DFT results

HSE03 run on RuFeIr4 (space group Pmmm), (110) surface, 6.5 Å film (remark: doubtful: it includes the strain energy of another functional's geometry) finished: surface energy = 2.38 J/m²
DFT-HSE06 run on BaI2O6 (space group C2/c), (010) surface, 7.9 Å film finished: surface energy = 0.31 J/m²
DFT-r2SCAN run on ordered Hf₀.₅Ti₀.₅B₂(1 0 0) (space group No. 119), 4.8 Å thick finished: surface energy = 3.86 J/m²
r2SCAN+SOC run on InAl3AsSb3 (space group Cm), (010) surface, 6.5 Å film (remark: doubtful: it includes the strain energy of another functional's geometry) finished: surface energy = 0.61 J/m²
DFT-r2SCAN run on RhAg₈(0 0 1) (space group No. 139), 4.1 Å thick finished: surface energy = 1.16 J/m²
DFT-r2SCAN run on TiNb₂Si₆(0 0 1) (space group No. 21), 19.7 Å thick finished: surface energy = 2.37 J/m²
optB88-vdW run on ZnAl(1 0 0) (space group No. 129), 7.0 Å thick (remark: doubtful: it includes the strain energy of another functional's geometry) finished: surface energy = 0.87 J/m²
r2SCAN+rVV10 run on TiNbMnRu(1 1 0) (space group No. 99), 10.7 Å thick finished: surface energy = 3.16 J/m²
TM run on ThCrS₃(0 0 1) (space group No. 62), 11.7 Å thick (remark: not the ground state; doubtful: it includes the strain energy of another functional's geometry) finished: surface energy = 0.85 J/m²
DFT-HSE06 run on V₄Cr₃(0 1 0) (space group No. 8), 4.3 Å thick (remark: doubtful: it includes the strain energy of another functional's geometry) finished: surface energy = 3.26 J/m²
DFT (LDA) run on ordered Hg₀.₆Zn₀.₄Te(1 0 0) (space group No. 44), 8.9 Å thick (remark: doubtful: it includes the strain energy of another functional's geometry) finished: surface energy = 0.30 J/m²
DFT-r2SCAN run on BaBi₂O₆(0 1 0) (space group No. 70), 4.0 Å thick finished: surface energy = 0.72 J/m²